DFT results

- Pt₃Ni₅Ge₃Si₅ (space group Cm), 3 GPa: HSE06 hybrid DFT theoretical bandgap energy 0.00 eV
- WTaS₄ (space group P6̄m2): HSE06+D3(BJ) density of electronic states g(E) within roughly 0.2 eV on either side of the Fermi level 0.320 states/eV per atom
- φ-AgIn₂ (space group I4/mcm), -1.5% axial strain in the [001] direction: HISS (remark: doubtful: the k-mesh, or the interpolation on it, may be too coarse) elastic strain energy 0.897 meV atom⁻¹, uniaxial stress (+ tensile, − compressive) -1.301 GPa
- As₃Cl₁₄Br (space group I4/m): r2SCAN meta-GGA (remark: doubtful) hole conductivity effective mass (directional harmonic mean) 6.411 mₑ
- Fe₃Co₄Si (space group I4/mmm): PET-OMat-S (machine-learned potential) compression modulus 180 GPa
- Cr₂Pt₂AgAu₃ (space group Fmmm): DFT-LDA (remark: doubtful: it includes the strain energy of another functional's geometry) formation energy from the elements 0.13 eV atom⁻¹
- Cd3Zn5S4Se4 (space group P3m1): GLLB-SC theoretical bandgap energy 1.69 eV
- Fe₅Pt₄Pd (space group Pmmm): PBEsol+DMFT largest long-lived d-shell local moment in the paramagnetic state 2.651 μB, maximum equal-time d-shell moment 2.852 μB